First-principles data

compound	symmetry	case	method	result	experiment
Br2K5N	#123	-	SevenNet-0 (machine-learned potential)	softest optical mode frequency at q = 0 (negative if unstable) 28.26 1/cm	-
CFe2Lu	#180	-	PBE	unit-cell edge length a 4.884 Å; c-axis length 7.253 Å	-
body-centered cubic Mo	-	at 3 GPa	r2SCAN	electronic density of states near the Fermi level (within about 0.2 eV) 0.561 states/eV per atom; average Fermi velocity 8.474 10⁵ m/s; m.p. 2920 K	Mo (cubic, Im-3m) at ambient pressure: melting point 2620 °C, or 2893 K
Ti4Si3Ge	Pmmm	-1% biaxial strain in the (010) plane	PBEsol	d_max from Si to its first coordination shell 2.869 Å; (010) out-of-plane strain 1.298 %	-
WZ AlAs	-	-	rSCAN	relative energy vs. the sphalerite-type polymorph 6.49 meV atom⁻¹	-
ordered TiGe0.25Si1.75	#5	[001], [010] shear strain component = +1.2%	r2SCAN	avg. NN distance rNN 2.530 Å; minimum first-shell coordination distance d_min of Si 2.492 Å; d_max from Si to its first coordination shell 3.253 Å	-
CoCuMnPt	#47	-	PBEsol	atomic volume 12.3 Å³ per atom	-
Au3Pd	#12	(100) in-plane biaxial strain of +1.6%	EAM (force field)	strain energy 5.070 meV atom⁻¹; average in-plane normal stress (+ tensile, − compressive) 2.958 GPa	-
SnSiO4	Cmmm	on the lattice of SnGeO4	HSEsol	calculated electronic band gap 2.90 eV	-
CSi2	C2/m	-	PBE	average distance from the C site to its 4 nearest neighbors 1.856 Å	-
ordered AlP0.25As0.5Sb0.25	#25	at the lattice parameters of Ga4PAs2Sb	PBEsol	softest optical mode frequency at q = 0 (negative if unstable) 62.33 1/cm	-
CaIr2Mn5	#38	-	PBE	atomic volume 15.9 Å³ per atom	-